Simulation summary

HSE gives aluminum substituting for boron (Al_B) (site 5 of 5) in kurgantaite B5CaClH2O10Sr (substituted fraction x = 1/10) a calculated width of the largest electronic gap close to E_F of 6.805 eV and a calculated occupied-unoccupied gap of 6.805 eV. HISS+SOC predicts that a (001)-oriented surface of CGa2Nb3 (P4132, No. 213) (film thickness 3.5 Å) (remark: doubtful) has an E_vac − E_F of 3.96 eV. HSE predicts that Cs2RbAsF6 (Fm-3m) has a calculated smallest valence-to-conduction band gap at the same k-point of 5.843 eV. r²SCAN predicts that Ti substituting for Sb in LiTl2SbCl6 (C2/m) (1 in 4) (remark: doubtful) has a calculated width of the largest electronic gap close to E_F of 1.287 eV. r²SCAN gives hafnium substituting for titanium (Hf_Ti) in PdTiZr (I4mm, No. 107) (substituted fraction x = 1/9) a near-Fermi-level density of states (DOS, window half-width ≈ 0.4 eV) of 0.741 states/eV per atom. GGA-PBEsol gives Mg substituting for Zn (site 2 of 2) in CdHg3Zn2S6 (P3m1) (1 in 6) a substitutional energy of -1.36 eV. HSE predicts that Bi4SbY5 (Immm, No. 71) has a near-Fermi-level density of states (DOS, window half-width ≈ 0.2 eV) of 0.099 states/eV per atom. r²SCAN gives a neutral Cs vacancy (next to 2 H) in Cs4TeHI (I4mm) (35-atom cell, from the pure elements) a defect formation enthalpy ΔH_f of 2.58 eV. HSE gives a (110)-oriented surface of thortveitite-type Ge2O7Sc2 (film thickness 15.4 Å) a calculated E_gap of 5.93 eV. r²SCAN+D3(BJ)-ATM predicts that chlorine substituting for zinc (Cl_Zn) in N6Zn (C2, No. 5) (12.5% Cl substitution) has a total spin magnetic moment of the cell of 1 μ_B and a highest spin magnetic moment among all atomic sites of 0.145 μ_B. r²SCAN+D3(BJ) predicts that the (10-10) surface of TiNbSi (P-62m) (11.7 Å film) has a near-Fermi-level density of states (DOS, window half-width ≈ 0.2 eV) of 0.761 states/eV per atom. MS0 predicts that a (11-20)-oriented surface of MoTaW4 (P-3m1, No. 164) (film thickness 11.2 Å) (remark: doubtful: it includes the strain energy of another functional's geometry) has a γ_surf of 3.43 J m-2.